[PBEsol on HSE06 geometries] Si(111) with an overlayer of SiO2, O vacancy (charge 0; 2.5 Å into the amorphous SiO2 from the interface; nearest its centre are Si at 1.2 Å, Si at 1.5 Å and O at 1.9 Å) in a stack (remark: atoms' shifts narrowly missed their lab check; one small model of the interface): defect-induced Si 2p XPS binding energy shift in the initial-state approximation for the one atom of the higher-valued of 2 types located 3.8 Å from the center of the defect = 0.09 eV, O 1s ΔBE due to the defect (initial state, single atom, r = 3.8 Å from the defect centre) = 0.00 eV, Si 2p ΔBE due to the defect (initial state, single atom, r = 3.9 Å from the defect centre) = 0.02 eV, Si 2p ΔBE due to the defect (initial state, single atom, r = 4.1 Å from the defect centre) = 0.06 eV